First-principles data

α-cristobalite SiO2(101) with 4.9 single silanols per nm², etch step (*O)2SiF2 + HF(g) + H2O(g) → (*O)SiF3 + *OH + H2O(g) (HF breaking the Si-O back bond, with H2O as the proton's relay; once the site has reacted with 1 HF), 1.63 nm² cell
functional: HSE06-D3(BJ)//r²SCAN+rVV10
remark: not checked against measurements
ΔE_co-ads of the two molecules prior to reaction (negative means binding): -1.23 eV
ΔE_rxn (separated reactants → separated products): -0.27 eV
ΔE (separated reactants → separated products, best site): -0.39 eV
final-state energy before desorption, relative to the separated reactants: -0.89 eV
energy change on desorption of the gaseous product: 0.62 eV

Ir(111)-(2×2)-O (θ = 1/4, fcc sites), Si atom (in Cl2Si; bonded to 2 Cl, and to O and Ir of the surface) of reacted SiHCl3 (split into Cl2Si (on Ir and O), H (on O) and Cl (on Ir)), 0.98 nm⁻² coverage
functional: r²SCAN ΔSCF on r²SCAN+rVV10 geometries
remark: its lab check passed, but had no case like this; other products may be lower
E_B(Si 2p3/2) (E_F = 0, calibrated to one experimental line): 101.38 eV